First-principles data

- tetragonal CuAl$_{2}$ (I4/mcm, tetragonal), Cu monovacancy: GGA-PBEsol (remark: the same calculation in r2SCAN missed its lab check on diffusion in compounds) migration barrier in the basal plane 1.42 eV, activation energy for diffusion in the basal plane (formation + migration), stoichiometric crystal at 300 °C 2.25 eV, migration barrier along c 0.82 eV, activation energy for diffusion along c (formation + migration), stoichiometric crystal at 300 °C 1.65 eV
- monoclinic β polymorph of Ga$_{2}$O$_{3}$ (C2/m) with Ga-site Ti doping (site fraction 8.33%, dopant density 3.2×10²¹/cm³), periodically repeated neutral dopants, site with 6 O neighbors, r2SCAN lattice constants of the pristine host, no SOC: TASK on r2SCAN geometries (remark: not checked against measurements) mean energy of the lowest majority-spin Ti d level in the conduction band (above the valence band edge) 5.06 eV, bottom of the lowest majority-spin Ti d level in the conduction band (above the valence band edge) 4.90 eV, top of the lowest majority-spin Ti d level in the conduction band (above the valence band edge) 5.25 eV, filling fraction of the lowest majority-spin Ti d level resonant with the conduction band 0.0 %, share on Ti of the lowest majority-spin Ti d level in the conduction band 87 %
- monoclinic Hf$_{0.5}$Zr$_{0.5}$O$_{2}$ of space group P21/c doped with La at a 12.5% cation-site fraction and F at a 6.25% anion-site fraction, 0 GPa, Hf$_{14}$Zr$_{14}$La$_{4}$O$_{60}$F$_{4}$ quasirandom supercell, single configuration: r²SCAN (remark: not checked against measurements) smallest pseudocubic lattice constant 5.242 angstrom, middle pseudocubic lattice parameter 5.245 angstrom, longest pseudocubic lattice parameter 5.404 angstrom
- gaseous Ta(NtBu)Br3, name: tribromo(tert-butylimido)tantalum: ωB97M-V without VV10//ωB97X-D3(BJ) (remark: not checked against measurements) isotropic static electronic polarizability 24.4 Å³
- H-covered Ge(110) with one adatom bound to each topmost Ge, etch step (*Ge)(*GeH)2GeH + HF(g) + H2O(g) → (*Ge)(*GeH)2GeF + H2(g) + H2O(g) (HF replacing H, with H2O as the proton's relay), 1.36 nm² surface cell: HSE06-D3(BJ)//r2SCAN+rVV10 (remark: not checked against measurements) co-adsorption energy of the two reactant molecules (negative if bound) -0.65 eV, ΔE$_{rxn}$ with reactants and products at infinite separation -0.23 eV, final-state energy relative to the separated reactants (products still adsorbed) -0.59 eV, product desorption energy (total for both gas molecules) 0.35 eV
- amorphous gallium zinc oxide (Ga:Zn = 1:5 in atomic ratio) with interstitial fluorine, site-averaged, Fermi level at the conduction band minimum (n-type limit), ½F$_{2}$ reference: HSE06 (remark: a learned potential made the glass; not checked against measurements) E^f (q = -1) -3.47 eV
- gas-phase reaction Sn(dmap)2 + H2O → Sn(OH)(dmap) + Hdmap, dmap: 1-dimethylamino-2-propoxo: PBE0-D3(BJ) (remark: not checked against measurements) enthalpy of reaction at 298 K 41.6 kJ mol⁻¹, entropy of reaction, ΔS$_{rxn}$ (T = 298 K, P = 1 bar) 60 J/(mol K)
- (10$\bar{1}$4) NiCl$_{2}$, reaction Ni* + Cl* + CH3OH(g) → Ni(OCH3)* + HCl(g) at a top Ni atom (originally bonded to 5 Cl), 1.44 nm² surface cell: r2SCAN+rVV10 (remark: not checked against measurements) reaction energy of ligand uptake 0.31 eV
- AsH$_{3}$(ads) on a-SiO$_{2}$, OH site density 4.1 /nm², adsorbed without dissociation, 0.69/nm²: HSE06-D3//r2SCAN+rVV10 (remark: the same calculation in r2SCAN+rVV10 missed its lab check; one small patch, and a learned potential made the glass; the surface is metastable, as it has a lower form) adsorption energy (negative if bound) -0.54 eV
- the gas-phase dissociation Ir(Me-amd)⁻ (rearranged) → Ir + Me-amd⁻, Me-amd: N,N'-dimethylacetamidinato: ωB97M-V//ωB97X-D3(BJ) (remark: not checked against measurements; includes a large, rough spin-orbit shift) energy change on dissociation at 0 K 2.07 eV
- clean (111) facet of Ir, reaction aniline → NHPh* + H* (by N-H scission), 1.02 nm² surface unit cell, gas-phase pressure of 10 Pa: transition-state theory on optB88-vdW//r2SCAN+rVV10 (remark: r2SCAN+rVV10 missed its lab check on sticking probabilities) Arrhenius activation energy of the reaction from the adsorbed state at 250 °C 0.81 eV, log10 of the rate constant from the adsorbed state in s⁻¹ at 250 °C 5.4, log10 of the backward rate constant (s⁻¹) at 250 °C 9.0, log10 of the reactive sticking coefficient at 250 °C 0.0
- surface reaction H$_{2}$(ad) → 2 H(ad) on Mo(110) with coadsorbed N(CH$_{3}$)$_{2}$ (2.7 nm⁻²), surface cell area 1.12 nm²: RPBE//rev-vdW-DF2 (remark: an adsorbed state may be short-lived; the top lies below the separated reactants or products) forward barrier E$_{a}$,fwd, referenced to the adsorbed reactant -0.04 eV